First-principles data

Ca replacing Ga complexed with Fe replacing Ga in Ga1 N1 (charge +1, spin 5/2, about Cs symmetry, nucleus: Ga with 4 N at 1.94 to 1.97 Å, 3.17 Å from the atom with the most spin, mean of 2 alike) was studied in DFT-HSE06 (remark: the ground state is unsure; the isotropic part lacks core polarization), where its gallium-69 contact hyperfine constant equals 8.39 MHz and its axial hyperfine coupling constant b of ⁶⁹Ga (with A∥ = a + 2b) equals 0.94 MHz.
K replacing Ga in beta-Ga2O3 (charge -1, spin 1/2, on the Ga site with 6 O at a mean 2.00 Å, about C1 symmetry, nucleus: Ga with 6 O at 1.94 to 2.08 Å, 4.13 Å from the atom with the most spin) was studied in PBEsol on HSE06 geometries (remark: this charge is never the stable one; the isotropic part lacks core polarization), where its gallium-69 contact hyperfine constant equals -13.3 MHz and its axial hyperfine coupling constant b of ⁶⁹Ga (with A∥ = a + 2b) equals 1.35 MHz.